Calculated properties

formula; space group; case; functional; remark; result; experimental value
film of fcc aluminum(110) on tetragonal barium trisulfide (101); -; -; r2SCAN+rVV10; -; "shortest interatomic distance across the interface 2.24 Å; interface dipole potential 0.225 eV"; -
P4/nmm Ba2OTe(001) on I-4 Cu2ZnSnS4(100); -; -; r2SCAN+rVV10 with HSE06 band edges; -; "Ev(Ba2OTe) - Ev(Cu2ZnSnS4) 0.368 eV; Ec(Ba2OTe) - Ec(Cu2ZnSnS4) 1.45 eV"; -
ε-GaSe(0001) covered by orthorhombic ScAlN2(010) [wurtzite (10-10)]; -; -; r2SCAN+rVV10 with HSE06 band edges; -; "Ev(ScAlN2) - Ev(GaSe) 0.541 eV; Ec(ScAlN2) - Ec(GaSe) 2.97 eV"; -
PrRh2Si2; I4/mmm, no. 139; -; r2SCAN meta-GGA; -; mean atomic volume 17 Å³/atom; -
film of orthorhombic SRO(101) on c-BN(100); -; -; r2SCAN+rVV10; this method failed a lab check: work of separation; interfacial work of separation 3.70 J m⁻²; -
bcc niobium(110)/rhombohedral boron subarsenide (01-12) contact; -; -; r2SCAN+rVV10 with HSE06 band edges; this method failed a lab check: a barrier's change between two metals on one substrate; "Schottky barrier to the conduction band 1.18 eV; Schottky barrier to the valence band 2.21 eV"; -
film of cubic ZrMo2(110) on cubic indium phosphide (110); -; -; r2SCAN+rVV10; -; "shortest interatomic distance across the interface 2.29 Å; interface dipole potential -0.980 eV"; -
Fm-3m TaC(100) on I41/amd ZrSiO4(100); -; -; r2SCAN+rVV10; -; "shortest interatomic distance across the interface 2.18 Å; interface dipole potential -0.404 eV"; -
cubic germanium(110) covered by spinel magnesium orthogermanate (110); -; -; r2SCAN+rVV10 with HSE06 band edges; -; "Ev(Mg2GeO4) - Ev(Ge) -3.49 eV; Ec(Mg2GeO4) - Ec(Ge) 1.09 eV"; -
Hg0.125Zn0.8125Mg0.0625Te/aluminum antimonide heterojunction, strained to GaSb (110); -; -; HSE06 + SOC; -; "Ev(Hg0.125Zn0.8125Mg0.0625Te) - Ev(AlSb) -0.337 eV; calculated bandgap of Hg0.125Zn0.8125Mg0.0625Te 1.62 eV; calculated bandgap of AlSb 1.43 eV"; -
film of tetragonal InGaP2(100) [zincblende (110)] on tetragonal tin dioxide (110), coincidence cell 3; -; -; r2SCAN+rVV10; -; "interfacial work of separation 1.44 J m⁻²; shortest interatomic distance across the interface 1.66 Å; interface dipole potential -0.828 eV"; -
β-Al1.25In0.5Ga0.25O3/β-AlGaO3 heterojunction, strained to β-Ga2O3 (−201); -; -; a dielectric-dependent hybrid + SOC; -; "Ec(β-AlGaO3) - Ec(β-Al1.25In0.5Ga0.25O3) 0.198 eV; calculated bandgap of β-Al1.25In0.5Ga0.25O3 5.59 eV; calculated bandgap of β-AlGaO3 6.05 eV"; -
film of anti-ThCr2Si2-type Gd2BiO2(001) on cubic cadmium selenide (100); -; -; r2SCAN+rVV10; this method failed a lab check: work of separation; interfacial work of separation 2.09 J m⁻²; -
Fm-3m AcH2(111) on P63/mmc Ru(0001); -; -; r2SCAN+rVV10; -; "interfacial work of separation 2.61 J m⁻²; shortest interatomic distance across the interface 1.77 Å; work function difference (AcH2 minus Ru) -2.78 eV"; -
FeGaMn; P63/mmc, no. 194; -; r2SCAN meta-GGA; -; "volumetric mass density 7.50 g/cm3; E_compound − E_competing phases 72 meV per atom; E_coh per atom 3.68 eV per atom; D(EF) 0.22 per eV per atom"; -
film of trigonal calcium magnesium nitride (10-11) on tetragonal copper gallium diselenide (101); -; -; r2SCAN+rVV10; -; "interfacial work of separation 0.800 J m⁻²; shortest interatomic distance across the interface 1.90 Å; interface dipole potential -1.58 eV"; -
Co(0001) on WO3(010) (monoclinic tungsten trioxide structure); -; -; r2SCAN+rVV10; -; interface spacing 1.36 Å; -
film of cubic calcium(110) on hexagonal zinc oxide (11-20); -; -; r2SCAN+rVV10; -; "shortest interatomic distance across the interface 2.17 Å; interface dipole potential -1.48 eV"; -
film of fcc platinum(100) on cubic Nb3Al2C(100); -; -; r2SCAN+rVV10; -; "interfacial work of separation 5.45 J m⁻²; shortest interatomic distance across the interface 1.99 Å; work function difference (Pt minus Nb3Al2C) 1.81 eV"; -
I4/mmm Ba3In2O6(001) on Fm-3m CaSe(100), fit 2; -; -; r2SCAN+rVV10; -; "interfacial work of separation 0.541 J m⁻²; shortest interatomic distance across the interface 2.48 Å; interface dipole potential -1.49 eV"; -
P-4m2 HgCdTe2(001) [zincblende (100)] on C2/c Y2SiO5(10-1); -; -; r2SCAN+rVV10 with HSE06 band edges; -; "Ev(HgCdTe2) - Ev(Y2SiO5) 2.54 eV; Ec(HgCdTe2) - Ec(Y2SiO5) -3.59 eV"; -
β-Ga2O3/β-AlGaO3 on β-Al0.5Ga1.5O3(010); -; -; a dielectric-dependent hybrid + SOC; -; "Ec(β-AlGaO3) - Ec(β-Ga2O3) 1.10 eV; calculated bandgap of β-Ga2O3 5.16 eV; calculated bandgap of β-AlGaO3 6.26 eV"; -
SiTaTi; Fmmm, no. 69; partner: Cu(111), face: (1 0 0); r2SCAN+rVV10; -; "adhesion energy per unit area on Cu(111) calculated with r2SCAN+rVV10 4.03 J m⁻²; wetting ratio Wad/2γ with Cu(111) (r²SCAN+rVV10) 1.081"; -
hexagonal potassium phosphide (0001) covered by tetragonal copper zinc germanium selenide (103), coincidence cell 3; -; -; r2SCAN+rVV10 with HSE06 band edges; -; "Ev(Cu2ZnGeSe4) - Ev(K3P) -0.559 eV; Ec(Cu2ZnGeSe4) - Ec(K3P) -0.636 eV"; -
Fe3Ga2Mn3; P-4m2, no. 115; -; r2SCAN meta-GGA; -; formation energy -0.1 eV per atom; -
rutile-type silica(100) covered by gold(111); -; -; r2SCAN+rVV10 with HSE06 band edges; -; Schottky barrier to the conduction band 2.90 eV; Au on SiO2 (amorphous): Schottky barrier for electrons = 4.05 eV (film, MOS capacitance-voltage)
P63/mmc Tm(10-10) on Pbcn CaNb2O6(100); -; -; r2SCAN+rVV10; -; shortest interatomic distance across the interface 2.16 Å; -
Ba6ZrS8; Fm-3m; -; evGW0 from r2SCAN; -; minimum direct band gap (evGW0) 4.06 eV; -
film of cubic lanthanum monosulfide (100) on hexagonal boron nitride (0001); -; -; r2SCAN+rVV10; this method failed a lab check: work of separation; interfacial work of separation 0.392 J m⁻²; -
scandium disilicate (110) covered by antimony(0001); -; -; r2SCAN+rVV10; this method failed a lab check: a work of adhesion's change between two substrates; "interfacial work of separation 0.340 J m⁻²; work of adhesion (lesser of the work of separation and twice the metal surface energy) 0.336 J m⁻²; contact angle 83.2 °"; -
Cmcm ScGe(001) on I4/mmm Ba3In2O6(001); -; -; r2SCAN+rVV10 with HSE06 band edges; this method failed a lab check: a barrier's change between two metals on one substrate; "Schottky barrier to the conduction band -0.439 eV; Schottky barrier to the valence band 2.56 eV"; -
I-42d CuBS2(110) on Immm K2PtS2(001); -; -; r2SCAN+rVV10 with HSE06 band edges; -; "Ev(CuBS2) - Ev(K2PtS2) -1.63 eV; Ec(CuBS2) - Ec(K2PtS2) -1.29 eV"; -